Calculated properties

Hf5Te4 in I4/m, no. 87
functional: DFT-PBEsol
volume per atom: 23 Å^3/atom

SnNa2Cl4 in Cmmm, no. 65, using the Na2SnBr4 cell parameters
functional: DFT-HSE06
remark: doubtful
conduction-band effective mass: 0.74 m_0

Hg5Pb3S7Se in P3m1, no. 156
functional: DFT-r2SCAN
remark: doubtful: the gap is so narrow that the bands may be inverted
hole effective mass (harmonic mean over directions): 0.158 m_0

Sn2ZnLa in P21/m, no. 11, using the LaZnGe2 cell parameters
functional: DFT-r2SCAN
density of states N(E) averaged over approximately EF ± 0.2 eV: 0.365 states/eV per atom